{"formula": "InGaZnO₄ with an amorphous structure", "case": "O atom (bonded to 2 In and 2 Ga; 2.96 Å from the defect) at an O vacancy (charge 0; the missing O was bonded to 1 In, 1 Ga and 1 Zn; nearest metals Ga at 1.8 Å, In at 2.1 Å, Zn at 2.4 Å, Ga at 2.8 Å and Ga at 3.2 Å)", "xc": "r2SCAN", "remark": "such values missed their lab check; a learned potential made the glass; it may ionize in a larger cell", "electric quadrupole coupling constant C_Q of the O-17 nucleus [MHz]": 2.20, "EFG asymmetry parameter η": 0.37}